Computed values

YSc4Pd5 (space group P4/mmm), (110) surface, 7.0 Å film by HISS (remark: doubtful: it includes the strain energy of another functional's geometry) => surface energy σ 1.21 J m-2